w-Zn₀.₇₅₀Cd₀.₂₅₀O with a 180° domain wall on (112̄0) (the armchair inversion boundary, one random arrangement of 240 sites) was studied in LDA on r2SCAN+rVV10 geometries (remark: not checked against measurements), where its DW energy equals 190 mJ/m² and its mean domain-wall motion barrier (rigid planar wall, one step) equals 128 mJ/m².